Calculated properties

| Formula | Case | Theory | Al-Ru bond length (min) [Å] | Length of the longest aluminum–ruthenium bond [Å] | Shortest Al–Al bond length [Å] | Longest Al–Al bond length [Å] | Al(surface)-F(adsorbate) bond distance [Å] |
|---|---|---|---|---|---|---|---|
| bare RuAl(110) | surface Al atom (bonded to 6 Ru and 2 Al, and to F of the adsorbate; 0.2 Å above the adsorbate-free surface's top heavy atom; one of 2 alike) beside intact adsorbed TiF4, coverage 1.00 per nm² | r2SCAN+rVV10 | 2.56 | 2.69 | 2.98 | 3.02 | 1.85 |